First-principles data

* c-elemental silicon, (F_i–C_i) defect complex, charge -1, Cs symmetry, local vibrational mode: the 2nd highest of 3 found about its light atoms: RPBE at r2SCAN's lattice (remark: further local modes may be missing) vibrational wavenumber in the harmonic approximation using a cell with 64 sites and a single k point 900 cm^-1
* alpha-quartz silicon(IV) oxide (P3221, trigonal), (C_O–B_Si) defect complex, charge 0, C1 symmetry, local vibrational mode: the highest of 3, mainly a stretch of O-B: PBEsol at r2SCAN's lattice (remark: its lab check passed, but had no case like this) harmonic frequency ω 1356 cm^-1
* O vacancy occupied by two H in amorphous In-Ga oxide with In:Ga = 3:1: HSE06 (relaxed in HSE06) (remark: a learned potential made the glass; not checked against measurements; in r2SCAN it would probably ionise first at some sites; a larger cell would probably lower r2SCAN's barrier at most sites) site-to-site spread (one standard deviation) of the lowest elementary-hop barrier from two metal-coordinated H to one metal-coordinated H plus a hydroxyl in the 0 charge state 0.27 eV
* AlB2-type lutetium diboride, DFT-r2SCAN optimised crystal structure: PBEsol + Boltzmann transport with a constant mean free path (remark: the same calculation in r2SCAN missed its lab check) effective carrier density derived from the magnitude of the averaged Hall coefficient at 295 K 40.1 ×10²² cm⁻³, Hall mobility per nm of mean free path at 295 K 0.153 cm² V⁻¹ s⁻¹
* aqueous half-reaction [Fe(C2H6O7P2)(H2O)5]⁺ + e⁻ ⇌ [Fe(C2H6O7P2)(H2O)4] + H2O, ligand, in any protonation state: 1-hydroxyethane-1,1-diphosphonate: PBE0-D3(BJ)/SMD//B3LYP-D4 with 12 explicit outer waters (remark: the method's mean absolute error on like measurements is 0.19 V) standard electrode potential vs SHE 0.83 V
* NH2/NH-terminated a-Si3N4 (4.3 NH2 nm⁻², 4.3 NH nm⁻²), N atom (bonded to 2 C and Hf, and to Si of the surface) of intact adsorbed Hf(NMe2)4, adsorption density 0.86 nm⁻²: PBEsol ΔSCF on r2SCAN+rVV10 geometries (remark: not checked against measurements; one small patch, and a learned potential made the glass; the surface is metastable, as it has a lower form; a bond of the surface opens) N 1s BE shift from N attached to 2 C and one Hf in TDMAHf vapor 0.51 eV
* alpha-Al2O3 (R-3c), F on O's site next to a vacancy of Al, charge 0, spin 1, about C1 symmetry, nucleus: O with 3 Al at 1.87 to 1.94 Å, with the most spin, mean of 2 alike: PBEsol on HSE06 geometries isotropic ¹⁷O hyperfine constant A_iso -12.9 MHz, ¹⁷O dipolar hyperfine coupling T (A∥ = a_iso + 2T) -45.2 MHz, ¹⁷O quadrupole coupling constant -8.69 MHz, net unpaired spin inside the atomic Voronoi polyhedron 0.589 electrons
* indium gallium zinc oxide (P2/m, monoclinic), Fe_Ga, Ga and Zn ordered in rows, charge +1, spin 2, about Cs symmetry, nucleus: Ga with 4 O at 1.87 to 1.91 Å, 3.1 Å from the atom with the most spin: HSE06 hybrid DFT CQ(⁶⁹Ga) -12.7 MHz, EFG asymmetry parameter η 0.46, net unpaired spin inside the atomic Voronoi polyhedron 0.004 electrons, s-projected spin magnetization within the atom's PAW sphere 0.002 electrons, site-projected net spin of p character (PAW sphere) 0.003 electrons
* H-transfer step from adsorbed CH2CHCHCH2 to the Mo(110) surface, CH2CHCHCH2* → CH2CHCHCH* + H*: optB88-vdW//rev-vdW-DF2 (remark: not checked against measurements) energy of reaction with all species adsorbed separately -0.40 eV
* clean Ru(0001) surface, full inhibitor layer of FC6H4NH2 (bound by FC6H4NH2 → C6H5NF* + ½ H2), 1.57 nm² periodic slab, molecular surface concentration 2.5 nm⁻²: r2SCAN+rVV10 vacuum level relative to the Fermi level, E_vac − EF 4.18 eV
* the gas-phase ion-pair formation e⁻ + MoCp2(OMe) → MoCp(OMe)⁺ + Cp⁻ + e⁻: r2SCAN-D4//ωB97X-D3(BJ) (remark: not checked against measurements) thermochemical threshold Eth(0 K) 7.26 eV
* InMe3 adsorbed on chlorinated monoclinic HfO2(-111), with 2.3 terminal Cl and 6.9 bridging Cl per nm², coverage 0.76 per nm², reacted: split into InCH3 (unbound) and C2H6 (unbound), 2 In-C bonds opened and 1 C-C bond formed: HSE06-D3//r2SCAN+rVV10 (remark: not checked against measurements; other products may be lower) reactive adsorption energy E_ads vs. gas-phase adsorbate (more negative = stronger binding) -0.91 eV
* the gas-phase ligand exchange Zn(C2H5)2 + Si2H6 → ZnH(C2H5) + CH3CH2SiH2SiH3: PBE0-D3(BJ)//ωB97X-D3(BJ) (remark: not checked against measurements) molar reaction enthalpy ΔrH at T = 298 K -22.9 kJ mol⁻¹
* Al(N(CH3)2)2Cp/RhAl(110) (Al/Rh termination): rev-vdW-DF2 (remark: this method missed its lab check on binding energies; some starts fell apart, so it may be short-lived) ΔG of adsorption at 200 °C and a pressure of 10 Pa, harmonic adsorbate model -1.14 eV, ΔG of adsorption at 300 °C and a pressure of 10 Pa, harmonic adsorbate model -0.77 eV, ΔG of adsorption at 400 °C and a pressure of 10 Pa, harmonic adsorbate model -0.41 eV
* wolfram (Im-3m, cubic), suspended (110)-oriented film, 0.67 nm in thickness,, thickness: 3 atomic layers, top-side adsorbate: ordered N at 7 atoms/nm², temperature: 300 K, transport direction: [001]: RPBE on rescaled r2SCAN geometries (remark: not checked against measurements) Sharvin conductance per width GSh/W at a Fermi-level offset of -0.2 eV 7.97 G₀/nm, Sharvin conductance per width GSh/W at a Fermi-level offset of -0.1 eV 8.82 G₀/nm, Sharvin conductance per width GSh/W at a Fermi-level offset of +0.1 eV 6.84 G₀/nm, Sharvin conductance per width GSh/W at a Fermi-level offset of +0.2 eV 6.32 G₀/nm
* moly disilicide (I4/mmm, tetragonal), cleavage fracture on (100) planes, C11b, Mo–Si/Mo–Si cleavage, interplanar distance 1.60 Å at the cut: PBEsol on rescaled r2SCAN geometries (remark: not checked against measurements) relaxed work of separation W_sep in the 1×1 surface cell (both surfaces combined) 5.92 J/m2, rigid decohesion energy (sum over both surfaces, no relaxation) 6.18 J/m2, maximum traction under rigid separation (estimated at the r2SCAN peak-traction opening) 43.2 GPa
* gas-phase reaction Pt(MeCp)(CH3)3 → Pt(CH3)2 + cyclo[C(CH3)CHCH(CH3)CHCH]: RPBE//PBE0-D3(BJ) (remark: not checked against measurements) enthalpy change for the reaction at 298 K 60.6 kJ mol⁻¹
* the gas-phase dissociation SiO2 → SiO + O: r2SCAN-D4//ωB97X-D3(BJ) (remark: not checked against measurements) bond dissociation energy D_0 4.58 eV
* bare (101) surface of anatase TiO2, ordered monolayer of the phosphonic acid C10H6F17O3P (R-PO(OH)2 → RPO3H* + H*, R = 1H,1H,2H,2H-perfluorodecyl, H* on a surface anion): rev-vdW-DF2 (remark: not checked against measurements; a small difference, which magnifies errors) ΔE per added molecule (2.07 → 2.58 molecules/nm², ΔE < 0 favorable) -3.5 eV, ΔE per added molecule (2.58 → 3.45 molecules/nm², ΔE < 0 favorable) -2.6 eV
* clean α-MoO3(010), ligand transfer O* + COF2 → O-COF* + F*, which hands F to a top Mo atom (originally bonded to 6 O), 1.29 nm² surface cell: transition-state theory on r2SCAN+rVV10 (remark: not checked against measurements; the slab may be too thin) log10 of the reaction rate per free site (s⁻¹) from the gas at 1 Torr and 150 °C -13.7, log10 of the reaction rate per free site (s⁻¹) from the gas at 1 Torr and 250 °C -10.8, log10 of the reaction rate per free site (s⁻¹) from the gas at 1 Torr and 350 °C -8.9, base-10 logarithm of the forward rate constant in s⁻¹ at 150 °C, with the adsorbed state as the initial state -6.1, base-10 logarithm of the forward rate constant in s⁻¹ at 250 °C, with the adsorbed state as the initial state -2.8, base-10 logarithm of the forward rate constant in s⁻¹ at 350 °C, with the adsorbed state as the initial state -0.5
* anatase TiO2 with 1 Be for Ti and 2 F for O in 8 formula units, lowest arrangement found, stress-free, space group P1, the ideal anatase cell's axes a ≤ b, single domain at 0 K and fixed strain: r2SCAN+rVV10 with PBEsol's Born charges and ε∞ (remark: this method missed its lab check; the cell is polar, so this may be a frozen ferroelectric's response) mean static dielectric constant ε0 36.1, static εr (E ∥ a) 49.2, static dielectric constant along b 36.3, static permittivity εc 22.8
* the gas-phase ion-pair formation e⁻ + IrH(PF3)2 → Ir(PF3)2⁺ + H⁻ + e⁻: ωB97M-V//ωB97X-D3(BJ) (remark: not checked against measurements) thermochemical threshold Eth(0 K) 10.00 eV
* BaF2 (111) surface, reaction Ba* + F* + Al(CH3)3(g) → Ba(CH3)* + AlF(CH3)2(g) at a top Ba atom (originally bonded to 7 F), 1.48 nm² surface cell: ωB97M-V//r2SCAN+rVV10 (remark: not checked against measurements) reaction energy of ligand uptake 0.99 eV
* wurtzite ZnO (P63mc), Bi on Zn's site, with the pure elements as reservoirs: rev-vdW-DF2 with HSE06 band edges (remark: not checked against measurements) formation energy (EF = Eg/2) 1.25 eV, preferred defect charge q with the electron chemical potential at mid-gap 1 e